| Compound | Symmetry | System | Functional | Remark | Result |
|---|---|---|---|---|---|
| AgGa2PtSr | P4/nmm | (100) surface plane, 6.6 Å thin film | r2SCAN | - | surface formation energy 0.94 J m⁻² |
| Al3Cu2 | P-3m1 | Ge_Cu, on 1 of 12 sublattice sites | r2SCAN | - | lattice parameter a 4.098 angstrom; c 5.150 angstrom; ⟨d⟩ from the doped site to its 11 NNs 2.838 angstrom; per-atom volume change ΔV/V0 2.955 % |
| In3La4Mg | R-3m | - | HSE06 | - | theoretical electronic band gap 0.00 eV |
| magnesium metavanadate | C2/m | As_O (2-fold site), on 1 of 36 sublattice sites | PBEsol | doubtful: this method may have relaxed the cell to another structure than the given one | lattice parameter a 9.990 angstrom; c 7.007 angstrom; ⟨dNN⟩ at the dopant site 2.280 angstrom; per-atom volume change ΔV/V0 1.484 % |